Computed values

LAK on r²SCAN geometries gives an O atom (bonded to 3 In; 2.68 Å from the defect) at interstitial H (charge -1; as H on metal; nearest metals Zn at 1.6 Å, In at 2.1 Å, Ga at 2.7 Å, In at 2.8 Å and In at 3.3 Å) in amorphous phase of In-Ga-Zn-O with 2:2:1 cation stoichiometry (remark: such values missed their lab check; a learned potential made the glass; usually not the lowest form at this charge; includes a lasting rearrangement of the glass) a ¹⁷O quadrupolar coupling constant C_Q of 5.33 MHz.